Computed values

orthorhombic Pb3SnSe3Te [Amm2, No. 38] was studied in LDA, where its atomic volume equals 28.1 Å^3/atom.
baddeleyite titania (+3% axial strain in the [010] direction) was studied in PBEsol, where its direction-averaged hole mass mh (harmonic mean) equals 1.002 mₑ, its energy relative to the unstrained structure equals 7.828 meV per atom and its uniaxial tensile stress (negative in compression) equals 8.987 GPa. Experiment gives unstrained TiO2 (anatase, I41/amd) a hole mass of 0.8 m_e (298 K).